Calculated properties

Ti2MnIr2ZnAl2 (P-4m2) | DFT (r2SCAN) | mean interband ε2 from 800 to 2500 nm: 13
tetragonal TaIr3In2 (P4/mmm, no. 123) | DFT (r2SCAN) | states at the Fermi level per eV per atom of its element (Ta 5d): 1.32 | states at the Fermi level per eV per atom of its element (Ir 5d): 0.44 | states at the Fermi level per eV per atom of its element (In 5s): 0.037 | states at the Fermi level per eV per atom of its element (In 5p): 0.14
orthorhombic La3Ni6P5 (Pmmn, no. 59) | DFT (r2SCAN) | states at the Fermi level: 0.67 per eV per atom
monoclinic HgH2F3 (P2_1/m, no. 11) | r2SCAN+rVV10 | volume: 11.7 Å³/atom
monoclinic K3La2BiS6 (C2/m, no. 12) | r2SCAN shifted to the HSE06 gap + spin-orbit coupling | refractive index at 589 nm (perpendicular to the ab plane): 2.37 | refractive index at 589 nm (along b): 2.60 | refractive index at 589 nm (along a): 2.60
hexagonal Ti4AuSnN2 (P-6m2, no. 187) | DFT (r2SCAN) | elastic constant (C11): 267 GPa | elastic constant (C12): 116 GPa | elastic constant (C13): 125 GPa | elastic constant (C33): 305 GPa | elastic constant (C44): 91.8 GPa
RbNaTe5 (Cm) | r2SCAN+rVV10 | electron mass (at 28° from [101]): 0.058 m_e | electron mass (along b): 1.8 m_e | electron mass (at 11° from [10−1]): 2.6 m_e
monoclinic Tl3Pu2TiTe6 (C2/m, no. 12) | r2SCAN+rVV10 | field gradient Vzz (Ti): 5.95 ×10²¹ V/m² | field gradient's asymmetry (Ti): 0.41 | quadrupole coupling size (Ti): 35.5 MHz | highest NQR line (Ti): 7.48 MHz
rhombohedral CeRuH6 (R-3m, no. 166) | DFT (r2SCAN) | hole mass (in the ab plane): 2.9 m_e | hole mass (along c): 5.4 m_e
CrFe4Al3 (P4/mmm) | DFT (r2SCAN) | resistivity times mean free path along worst axis: 27.5 ×10⁻¹⁶ Ω m²
monoclinic SrLa2Rh2 (C2/m, no. 12) | DFT (r2SCAN) | mean Bader basin volume (Sr): 26.6 Å³ | mean Bader basin volume (La): 28.1 Å³ | mean Bader basin volume (Rh): 36.3 Å³
Ni6Cu5In (P2/m) | DFT (r2SCAN) | nearest neighbours (Ni–Ni): 2.45 Å | nearest neighbours (Ni–Cu): 2.46 Å | nearest neighbours (Cu–Cu): 2.47 Å | nearest neighbours (Ni–In): 2.55 Å
NaAu(IO3)4 (P1) | DFT (r2SCAN) | mean Bader charge (Na): 0.92 e | mean Bader charge (Au): 1.29 e | mean Bader charge (I): 2.68 e | mean Bader charge (O): -1.08 e
triclinic CuAm2(SO4)2(TeO3)2 (P-1, no. 2) | r2SCAN+U | other spins edge below the valence band top: 1.39 eV | other spins edge above the conduction band bottom: 2.39 eV
La2Co3 (Cmce) | DFT (r2SCAN) | elastic constant (C11): 117 GPa | elastic constant (C12): 36.7 GPa | elastic constant (C13): 50.3 GPa | elastic constant (C22): 90.4 GPa | elastic constant (C23): 46.1 GPa | elastic constant (C33): 105 GPa
orthorhombic HfZr3Ge2 (Fmm2, no. 42) | DFT (r2SCAN) | plasma frequency: 3.63 eV | rms Fermi velocity: 4.71 ×10⁵ m/s | resistivity times mean free path: 19.1 ×10⁻¹⁶ Ω m² | lowest plasma frequency: 2.78 eV | highest plasma frequency: 4.88 eV | resistivity times mean free path along best axis: 11.3 ×10⁻¹⁶ Ω m²